r2SCAN+U+rVV10 gives FeAuBr5 (space group C2/c) a net moment of 0.00 μB per atom.

r2SCAN predicts that Mg14VSn (space group Amm2) has a net moment of 0.00 μB per atom.